Computed values

- rock-salt CsCl, (001)-plane biaxial strain: +2%: HSE06@PBE calculated electronic band gap 6.14 eV [observed: unstrained CsCl (CsCl type, Pm-3m): band gap = 8.3 eV (mostly low-temperature values)]
- C1 N2 Sr6 Te1 in P4/mmm, #123: HSE06@PBE calculated electronic band gap 0.75 eV